Formula	Case	Method	Remark	log10(k∞,max/s⁻¹) at 200 °C	log10(k∞,max/s⁻¹) at 300 °C	log10(k∞,max/s⁻¹) at 400 °C
gas-phase reaction Hf(NEtMe)(OMe)3 → Hf(OMe)3 + NEtMe	-	a collision-limit estimate on r2SCAN-D4//PBE0-D3(BJ)	not checked against measurements	-17.3	-10.6	-5.9
gas-phase reaction SiCl3(OiPr) → SiCl2(OiPr) + Cl	-	a collision-limit estimate on ωB97M(2)//PBE0-D3(BJ)	not checked against measurements	-34.5	-25.4	-19.1
gas-phase reaction AlH2(NCO) → AlH2 + NCO	-	a collision-limit estimate on ωB97M-V//PBE0-D3(BJ)	not checked against measurements	-39.9	-29.7	-22.6
gas-phase reaction In(NEtMe) → In + NEtMe	-	a collision-limit estimate on PBE0-D3(BJ)	not checked against measurements; spin-orbit coupling is treated only roughly	-9.0	-4.6	-1.5
gas-phase reaction SiF3(NHMe) → SiF3 + NHMe	-	a collision-limit estimate on PBE0-D3(BJ)	not checked against measurements	-30.6	-22.0	-15.9
the gas-phase reaction YCp2Cl → YCp2 + Cl	-	a collision-limit estimate on CCSD(T)//PBE0-D3(BJ)	not checked against measurements; the program warned about an electronic state	-42.3	-32.1	-24.8
gas-phase reaction VFCl3 → VCl3 + F	-	a collision-limit estimate on r2SCAN-D4//PBE0-D3(BJ)	not checked against measurements	-35.9	-26.7	-20.3
gas-phase reaction AlF3(SMe2) → AlF3 + Me2S	-	a collision-limit estimate on CCSD(T)//PBE0-D3(BJ)	not checked against measurements	4.3	6.6	8.2
gas-phase reaction GeF3 → GeF2 + F	-	a collision-limit estimate on CCSD(T)//PBE0-D3(BJ)	not checked against measurements	-12.9	-7.7	-4.1
gas-phase reaction BCl2(NMe2) → BCl(NMe2) + Cl	-	a collision-limit estimate on r2SCAN-D4//PBE0-D3(BJ)	not checked against measurements	-36.1	-26.8	-20.2
gas-phase reaction Zn(nPr)2 → Zn(nPr) + nPr	-	a collision-limit estimate on ωB97M-V//PBE0-D3(BJ)	not checked against measurements	-10.7	-5.2	-1.4
gas-phase reaction CHI3 → CHI2 + I	-	a collision-limit estimate on r2SCAN-D4//PBE0-D3(BJ)	not checked against measurements	-0.8	2.4	4.6
gas-phase reaction Ru(CO)3(tBu-dad) → Ru(CO)2(tBu-dad) + CO	tBu-dad: 1,4-di-tert-butyl-1,4-diazabutadiene	a collision-limit estimate on PBE0-D3(BJ)	not checked against measurements; the functionals disagree widely; a ground state's spin is unsure	1.6	4.6	6.6
gas-phase reaction Cu(acac)(CO) → Cu(acac) + CO	acac: acetylacetonato	a collision-limit estimate on ωB97M(2)//PBE0-D3(BJ)	not checked against measurements	-1.4	1.9	4.3
the gas-phase reaction TaCl3(NMe2)2 → TaCl2(NMe2)2 + Cl	-	a collision-limit estimate on CCSD(T)//PBE0-D3(BJ)	not checked against measurements	-24.3	-17.2	-12.2
the gas-phase reaction GeCl3(OAc) → GeCl3 + OAc	-	a collision-limit estimate on ωB97M(2)//PBE0-D3(BJ)	not checked against measurements	-21.8	-14.6	-9.5
gas-phase reaction AlMe2(SMe) → AlMe2 + SMe	-	a collision-limit estimate on PBE0-D3(BJ)	not checked against measurements	-23.2	-16.0	-11.0
gas-phase reaction GeI3 → GeI2 + I	-	a collision-limit estimate on CCSD(T)//PBE0-D3(BJ)	not checked against measurements	6.1	7.9	9.1
gas-phase reaction LaCp2F → LaCp2 + F	-	a collision-limit estimate on r2SCAN-D4//PBE0-D3(BJ)	not checked against measurements	-55.7	-43.3	-34.5
the gas-phase reaction ZrCl3Br → ZrCl2Br + Cl	-	a collision-limit estimate on ωB97M(2)//PBE0-D3(BJ)	not checked against measurements	-34.9	-25.8	-19.4
gas-phase reaction ZnMe(CH2SiMe3) → ZnMe + CH2SiMe3	-	a collision-limit estimate on ωB97M-V//PBE0-D3(BJ)	not checked against measurements	-15.6	-9.5	-5.3
gas-phase reaction SeCl(NCO) → SeCl + NCO	-	a collision-limit estimate on CCSD(T)//PBE0-D3(BJ)	not checked against measurements	-9.5	-4.9	-1.6
gas-phase reaction GaH2(SiH3) → GaH2 + SiH3	-	a collision-limit estimate on ωB97M-V//PBE0-D3(BJ)	not checked against measurements	-14.9	-9.3	-5.5
gas-phase reaction Ru(CO)4(NCMe) → Ru(CO)3(NCMe) + CO	NCMe: acetonitrile	a collision-limit estimate on ωB97M(2)//PBE0-D3(BJ)	not checked against measurements	5.9	8.1	9.6
gas-phase reaction MgH2 → MgH + H	-	a collision-limit estimate on ωB97M-V//PBE0-D3(BJ)	not checked against measurements	-16.8	-11.0	-6.9
the gas-phase reaction Zr(OMe)4(NHMe2) → Zr(OMe)4 + HNMe2	-	a collision-limit estimate on ωB97M(2)//PBE0-D3(BJ)	not checked against measurements	9.7	11.1	12.0
gas-phase reaction Ti(GeH3)Cl3 → TiCl3 + GeH3	-	a collision-limit estimate on CCSD(T)//PBE0-D3(BJ)	not checked against measurements	-0.6	2.7	5.0
gas-phase reaction Ru(CO)4(PF3) → Ru(CO)4 + PF3	-	a collision-limit estimate on PBE0-D3(BJ)	not checked against measurements	2.1	5.0	7.0
the gas-phase reaction InH2(NCO) → InH2 + NCO	-	a collision-limit estimate on PBE0-D3(BJ)	not checked against measurements	-25.4	-18.0	-12.7
gas-phase reaction AlCl3 → AlCl2 + Cl	-	a collision-limit estimate on ωB97M(2)//PBE0-D3(BJ)	not checked against measurements	-35.6	-26.4	-19.9
gas-phase reaction Zn(OiPr)2 → Zn(OiPr) + OiPr	-	a collision-limit estimate on PBE0-D3(BJ)	not checked against measurements	-17.7	-11.1	-6.5
the gas-phase reaction SiMe3(acac) → SiMe3 + acac	acac: acetylacetonato	a collision-limit estimate on PBE0-D3(BJ)	not checked against measurements	-23.0	-15.5	-10.2